Computed values

Compound & Symmetry & System & Theory & Remark & Result \\
\hline
(0001)-oriented wurtzite Ga0.67Sc0.33N between short-circuited silicon-terminated NiSi2(111) electrodes & - & 8 cation planes thick, ordered alloy with zigzag chains of the rarer cation, fluorite-type NiSi2 strained to fit the film, abrupt single-domain model, planes counted from the interface that the polarization points away from & r²SCAN+rVV10 & not checked against measurements & density of states at the Fermi level in cation plane 1 0.0086 per eV per cation; density of states at the Fermi level in cation plane 2 0.0014 per eV per cation; density of states at the Fermi level in cation plane 3 0.00017 per eV per cation; density of states at the Fermi level in cation plane 4 5.2e-05 per eV per cation; density of states at the Fermi level in cation plane 5 0.00017 per eV per cation; density of states at the Fermi level in cation plane 6 0.0011 per eV per cation \\
silicon (Si) & - & Be(i) center, charge +1, spin 1/2, about D3d symmetry, nucleus: Si with 4 Si at 2.35 to 2.36 Å, 5.25 Å from the atom with the most spin, mean of 6 alike & DD-PBE0 on HSE06 geometries & - & net spin on the atom (in its Voronoi cell) 0.005 electrons \\
Zn2SnO4 (P4122) with Sb at 1.5×10²¹ cm⁻³ on 6.25% of Zn sites & - & periodic supercell, dopant charge state q = 0, site next to 4 O, undoped r2SCAN cell parameters, site point group 2, SOC not included & HSE06 on r²SCAN geometries & not checked against measurements & band velocity relative to the undoped band's (corrected for the array's band folding, at the Fermi surface) 0.90; spectral weight kept by the unfolded band (at the Fermi surface) 81 %; share of the band on Sb (at the Fermi surface) 6.1 %; share of the band on the replaced atom before doping (at the Fermi surface) 1.9 % \\
rock salt Al0.75Sc0.25N with compensating vacancies on 2.08% of the cation sites and compensating vacancies on 2.08% of the N sites & - & stress-free, one quasi-random Al35Sc12N47 cell & r²SCAN+rVV10 & - & lattice constant a 4.176 Å \\
In-Ga-O in the amorphous phase (In:Ga at. ratio 1:5) & - & O atom (bonded to 1 In and 2 Ga at 1.85 to 2.19 Å), defect-free, melt-quenched sample 5 & HSE06 on r²SCAN geometries & such values missed their lab check; a learned potential made the glass & quadrupole coupling C_Q of ¹⁷O 6.04 MHz \\
a-InGaZnO (In:Ga:Zn = 3:2:1) & - & Ga atom (bonded to 5 O; 2.38 Å from the defect) at interstitial H (charge -1; as a hydroxyl; nearest metals Ga at 2.4 Å, Ga at 2.5 Å, In at 2.6 Å, In at 2.9 Å and Ga at 3.3 Å) & LAK on r²SCAN geometries & such values missed their lab check; a learned potential made the glass; metals trap two of the electrons, and in HSE06 such forms are almost never as stable as charge +1; the sign means little, as η is near 1 & quadrupole coupling C_Q of ⁷¹Ga -22.4 MHz \\
interstitial H near the interfaces of the Si(001)/SiO2/Hf0.5Zr0.5O2 stack & - & 2.3 Å into a-Hf0.5Zr0.5O2 from interface 2 (first SiO2-Hf0.5Zr0.5O2 interface), bonded to 1 O for q = +1, to 2 Hf for q = -1 & HSE06 & one site in one model & net spin moment (charge state +1) 0.00 μB; length of the H atom's shortest bond, to O (charge state +1) 0.962 Å; intrinsic atomic orbital (IAO) charge of the H atom (charge state +1) 0.40 e \\
H-covered Ge(111) & - & reaction GeCl2(g) + H* → GeHCl2* (insertion in a surface bond) at a surface Ge atom, lateral cell area of 1.25 nm² & transition-state theory on r²SCAN+rVV10 & not checked against measurements & log10 of the rate of crossing the barrier in s⁻¹ (from the gas at 1 Torr, per free site, 300 °C) -3.6; log10 of the rate of crossing the barrier in s⁻¹ (from the gas at 1 Torr, per free site, 400 °C) -2.8; log10 of the rate of crossing the barrier in s⁻¹ (from the gas at 1 Torr, per free site, 500 °C) -2.3; log10 of the rate constant of crossing the barrier in s⁻¹ (from the adsorbed state, 300 °C) 3.4; log10 of the rate constant of crossing the barrier in s⁻¹ (from the adsorbed state, 400 °C) 4.7; log10 of the rate constant of crossing the barrier in s⁻¹ (from the adsorbed state, 500 °C) 5.7 \\
a Ga dangling bond (backed by three N) with added Br near the interface of SiO2 on the polar faces of GaN & - & 0.7 Å into the GaN from interface 1, the Ga face, (0001), of GaN against SiO2 & TASK & one site in one model; shallow levels aren't counted; a lower structure may be missing; the passivant doesn't stay bonded at the defect; the defect moves or rebonds away from this site & stable charge with the Fermi level at the VBM of GaN 0.00 e; stable charge with the Fermi level at the CBM of GaN -1 e \\
β-Si3N4(0001) with 6.0 NH2 and 6.0 NH per nm² & - & band of the Si-N stretch of NH2 bonded to Hf and Si (the lower in wavenumber of 2 such; one mode per cell) at the reacting site after the step N-H* + HfBr4 → N-HfBr3* + HBr, 1.5 nm² cell & rev-vdW-DF2 & not checked against measurements; the product may have lower forms; less sure, as it couples to atoms that were held & infrared intensity (per cell, field normal to the surface) 4.7 km/mol \\
a 5-atom Pd cluster on Al(111) & - & unreacted with the surface & PBEsol & the same calculation in r2SCAN+rVV10 missed its lab check; a larger cell may hold a lower, longer shape; rests on an intact structure that is metastable against reacting with the surface & energy of the heaped or upright form less the flat-lying form 1.42 eV \\
hafnium silicate (HfSiO4) & I4_1/amd & Co(Hf) center, charge 0, spin 5/2, about Cs symmetry, nucleus: Co with 6 O at 1.98 to 2.12 Å, part of the defect and with the most spin & HSE06 & transition-metal guests' couplings missed their lab check; the orbital term is left out, and may be large & principal ⁵⁹Co hyperfine value (smallest in size) -72.9 MHz; principal ⁵⁹Co hyperfine value (middle in size) -155 MHz; principal ⁵⁹Co hyperfine value (largest in size) -199 MHz; core-polarization part of the isotropic ⁵⁹Co hyperfine coupling -171 MHz \\
a-InGaZnO4 obtained at a quenching rate of 3 K ps⁻¹ & - & Zn atom (bonded to 4 O and 1 H; to 4 O without the defect; 1.89 Å from the defect) at an O vacancy holding one H (charge -1; as H on metal; the missing O was bonded to 2 Ga and 2 Zn; nearest metals Ga at 1.6 Å, Zn at 1.7 Å, Zn at 2.0 Å, Ga at 2.5 Å and Zn at 3.4 Å) & LAK on r²SCAN geometries & such values missed their lab check; a learned potential made the glass; it may ionize in a larger cell; metals trap two of the electrons, and in HSE06 such forms are almost never as stable as charge +1 & quadrupole coupling C_Q of ⁶⁷Zn -15.6 MHz \\
tungsten carbide (WC) & P-6m2 & isostructural with WC, tensile axis [2-1-10], superposed isotropic tensile stress held at 2 GPa, remaining stresses relaxed, stress and strain with respect to the hydrostatically expanded crystal & r2SCAN & - & strain enthalpy (at 30% tensile strain) 907.9 meV/atom \\
Al3Zr & I4/mmm & free-standing 0.47 nm diameter [100] nanowire, D023 structure, 4 atoms per repeat, as Al3Zr & PBEsol on rescaled r²SCAN geometries & this method missed its lab check on elements' work functions & work function 3.82 eV \\
an O vacancy with 2 N in place of 2 O beside it near the interface of amorphous SiO2 on amorphous InGaZnO4 (model 2) & - & 1.3 Å into the amorphous InGaZnO4 from interface 2 & HSE06 & one site in one model; one charge is only metastable; the glass itself may hold the carrier; a nearby site is lower; a lower state of another sort isn't counted; the defect moves or rebonds away from this site; includes a wider rearrangement of the stack; this method missed its lab check & transition level above valence band of amorphous InGaZnO4 (+3/+2) 2.88 eV \\
GaN(10-10), with one F on each top Ga and one H on each top N & - & etch step *GaF + HCl(g) → *GaF-Cl + H (on 1 N) (HCl splitting its H-Cl bond), 0.99 nm² cell & rev-vdW-DF2//r²SCAN+rVV10 & not checked against measurements & adsorption energy before reaction (negative if bound) -0.41 eV; reaction energy (from the separated reactants to the product) 0.43 eV \\
OH-terminated α-cristobalite SiO2(101) with 4.9 single Si-OH groups per nm² & - & band of the Si-O stretch of OH bonded to Si (mixed with the bend of OH bonded to Si; motion of the slab's own bonds; 5 modes per cell) at the reacting site after the step Ta-O-H* + HfCl4 → Ta-O-HfCl3* + HCl (earlier: TaCl5 binds at O-H and loses Cl as HCl, then H2O replaces the grafted group's Cl with OH, releasing HCl (four times)), A_cell = 1.6 nm² & rev-vdW-DF2 & the product may have lower forms & mean length of the stretching bonds 1.634 Å \\
the aqueous cleavage of the Ti-N bond of Ti(NH2)3-NHTi(NH2)3 (a cluster model of a nitrogen-rich nitride of Ti) by HF with H3O⁺ & - & 3 further explicit waters, etchant at 1 mol/L, its parts already together, a path on which the metal first binds the new group & r²SCAN-D4/SMD//B3LYP-D4 & this method missed its lab check; the change with temperature is unreliable; the metal has fewer neighbors than in many solids, so may react far more easily than its film; the metal may hold too few waters; ωB97M-V's barriers on metals are below measured ones; forms with a further bridge, which can be much lower, were left out & log10 of the Eyring rate per bond in s⁻¹ (80 °C, 1 mol/L of preassociated etchant) 6.3 \\
inward diffusion of H at the Rh(100) surface & - & the most weakly bound atom of an adsorbed layer of 15.5 H atoms/nm² (9 per cell), with the others left on the surface, from its most stable site on the surface to that up to 2.15 Å deep & r²SCAN+rVV10 on rescaled rev-vdW-DF2 geometries & not checked against measurements & overall barrier (without zero-point energy) 0.91 eV \\
pristine Au(111) & - & ordered monolayer of the sulfonic acid C12H26O3S (R-SO3H → RSO3* + ½ H2, R = dodecyl) & optB88-vdW on rev-vdW-DF2 geometries & this kind of calculation missed its lab check; without the herringbone reconstruction & packing density with the lowest energy per molecule (out of 3.43, 3.92 and 4.58) 4.58 molecules/nm² \\
etch reaction in which H3PO4 in water breaks the Zn-O bond of Zn(OH)(H2O)2-OSn(OH)3 (a cluster mimicking IGZO, ITO or another oxide of In, Ga, Zn or Sn) & - & 1 M etchant, 3 more waters treated explicitly, bond from the metal to the incoming group forms first & r²SCAN-D4/SMD//B3LYP-D4 & this method missed its lab check; includes the metal's uptake of water; the metal may hold too few waters; forms with a further bridge, which can be much lower, were left out & Gibbs energy of the reactant complex relative to the separated reactants (25 °C) -144.2 kJ/mol; Gibbs energy of the intermediate relative to the separated reactants (with the bond whole and a new group other than water on the metal, 25 °C) -144.5 kJ/mol; Gibbs energy of the second transition state relative to the separated reactants (Zn-O breaks, 25 °C) -129.4 kJ/mol; Gibbs energy of the product complex relative to the separated reactants (25 °C) -136.2 kJ/mol \\
otherwise clean (10-10)-oriented InN surface & - & reaction H2O(g) + CH3* → OH* + CH4(g) (exchange with a surface group; the molecule's H atom bonds to the surface group's C atom, and the rest of the molecule stays on the surface) at a surface In atom, neighbouring N atom carrying H, lateral cell area 1.61 nm² & rev-vdW-DF2//r²SCAN+rVV10 & not checked against measurements & activation barrier (from the adsorbed state) 0.83 eV; transition-state energy (relative to the separated reactants) 0.09 eV; reverse barrier (from the adsorbed products) 0.96 eV \\
antipolar Pbca phase of HfO2 with Sc substituted on 6.25% of the cation sites and 1.56% of the O sites vacant for charge compensation & - & coherent with the (001) plane of the polar phase at +2% biaxial strain, in its own most stable orientation, one SQS supercell (Hf30Sc2O63) & r²SCAN+rVV10 & - & mean Bader charge of Sc 2.12 e; mean Bader charge of Hf 2.73 e; mean Bader charge of O -1.37 e \\